Computed values

α-cristobalite SiO<sub>2</sub>(101) surface with 4.9 single silanol groups/nm², reaction Si-O-H* + SiCl4 → Si-O-SiCl3* + HCl (next cycle's ligand exchange; following O-H* + SiCl4 → O-SiCl3* + HCl and then O-SiCl3* + H2O → O-SiCl2(OH)* + HCl and then O-SiCl2(OH)* + H2O → O-SiCl(OH)2* + HCl and then O-SiCl(OH)2* + H2O → O-Si(OH)3* + HCl; the grafted Si is bonded to one O of the surface), cell area 1.63 nm²; transition-state theory on HSE06-D3(BJ)//r2SCAN+rVV10 with a ωB97M-V cluster correction (remark: r2SCAN+rVV10 missed its lab check on barriers; a higher saddle may lie on the way); log10 of the gas-surface reaction rate per available site (s⁻¹) at a reactant partial pressure of 1 Torr and 100 °C: -4.7; log10 of the gas-surface reaction rate per available site (s⁻¹) at a reactant partial pressure of 1 Torr and 200 °C: -3.6; log10 of the gas-surface reaction rate per available site (s⁻¹) at a reactant partial pressure of 1 Torr and 300 °C: -2.8; log10 of the gas-surface reaction rate per available site (s⁻¹) at a reactant partial pressure of 1 Torr and 400 °C: -2.2; log10(k/s⁻¹) from the adsorbed state at 100 °C: 0.1; log10(k/s⁻¹) from the adsorbed state at 200 °C: 2.5